{"compound": "nitronium nitrate (dinitrogen pentoxide)", "method": "GW (G₀W₀@HSE06)", "calculated band gap [eV]": 6.09}
{"compound": "magnetite (iron(II,III) oxide)", "system": "+1.5% shear strain between [110] and [001]", "method": "SevenNet-0 (machine-learned potential)", "energy relative to the unstrained cell [meV/atom]": 0.385, "shear stress [GPa]": 0.750}